Simulation summary

Within PBEsol ΔSCF on r2SCAN geometries, a Hf atom (bonded to 6 O at 1.95 to 2.20 Å; bonded to the added O; 3.9 Å into the amorphous HfO2 from the electrode's outer plane) at interstitial O (4.3 Å into the amorphous HfO2 from the electrode's outer plane) in a stack of TiN(001)/a-HfO₂/TiN(001) MIM structure with 5.2 added oxygen atoms per nm² (remark: atoms' shifts narrowly missed their lab check; one small model of the interface; the stack has a lower, rebuilt form; includes a wider rearrangement of the stack; atoms move off their sites; the oxide's binding energies are probably too high) is found to have a Hf 4f BE shift vs. HfF₄(g) (solid from E_F, gas from E_vac) of -9.03 eV.
A Hf atom (bonded to 7 O at 2.00 to 2.27 Å; 5.2 Å into the monoclinic HfO2(010) from the electrode's outer plane) in a stack of monoclinic HfO2(010) between Pt(111) electrodes was studied in r2SCAN ΔSCF (remark: atoms' shifts narrowly missed their lab check; one small model of the interface; the oxide's binding energies are probably too high), where its Hf 4f BE shift vs. HfF₄(g) (solid from E_F, gas from E_vac) equals -8.89 eV.